indium(I) chloride in #63, (001)-oriented surface, t_film = 9.0 Å by PBEsol => electron affinity 3.4 eV
Li4Cl3Br in C2/m, (010) surface, 9.1 Å film by HSE06@PBE => electron affinity 1.4 eV
4H-Ge in P63/mmc, (0001) surface, 20.0 Å film, hydrogen-capped by r2SCAN => electron affinity 3.9 eV
Na3Li3Cl4I2 in #10, (110)-oriented surface, t_film = 10.4 Å by PBEsol => electron affinity 2.5 eV
WSe2, sheet by LDA => electron affinity 3.7 eV
GeSiO4 in #65, (100)-oriented surface, t_film = 12.1 Å by PBEsol => electron affinity 5.2 eV
wurtzite MgTe in P63mc, (11-20) surface, 11.5 Å film by PBE => electron affinity 3.2 eV
ScGaAl2N4 in #99, (110)-oriented surface, t_film = 4.3 Å by PBE => electron affinity 3.1 eV
Ga3PAs2 in Imm2, (100) surface, 5.9 Å film by PBE => electron affinity 4.8 eV
2H-ScCuO2 in P63/mmc, (11-20) surface, 4.9 Å film by HSE06 => electron affinity 1.7 eV
GaAl2Sb3 in P3m1, (11-20) surface, 4.3 Å film by PBEsol => electron affinity 3.8 eV
SnGeO4 in #88, (001)-oriented surface, t_film = 8.2 Å by PBEsol+D3 => electron affinity 6.8 eV
boron nitride in #187, atomically thin sheet, 2-layer-thick film by revTPSS (remark: doubtful) => electron affinity 1.2 eV [lab value: BN (cubic, F-43m): electron affinity = -0.3 eV]
InGa4P5 in #160, (11-20)-oriented surface, t_film = 7.8 Å by LAK => electron affinity 4.0 eV
chalcopyrite-type zinc silicon phosphide, (110)-oriented surface, t_film = 3.8 Å by LDA => electron affinity 4.5 eV
Ge4Se3Te in Cmc21, sheet, 2 layers by LDA (remark: doubtful) => electron affinity 3.9 eV
BAlAsBi in #160, (11-20)-oriented surface, t_film = 3.9 Å by LDA => electron affinity 4.0 eV
K2PtC2 in #164, (11-20)-oriented surface, t_film = 10.4 Å by HSE06@PBE => electron affinity 1.5 eV
InGaSb2 in #156, (11-20)-oriented surface, t_film = 4.5 Å by WC => electron affinity 3.6 eV
tetragonal rutile stannic oxide, (001)-oriented surface, t_film = 9.6 Å by r2SCAN => electron affinity 5.8 eV [lab value: SnO2 (P42/mnm): electron affinity = 4.8 eV]
WS2, Te substituting for S in a sheet, 1 in 24 by PBEsol (remark: doubtful) => electron affinity 3.9 eV
TaNbSe2S2I4, atomically thin sheet by r2SCAN => electron affinity 3.7 eV
HfSnS4 in #7, (010)-oriented surface, t_film = 12.6 Å by PBEsol => electron affinity 5.4 eV
Sn2SSe3 in #6, atomically thin sheet, 2-layer-thick film by PBE+D3(BJ) (remark: doubtful) => electron affinity 5.2 eV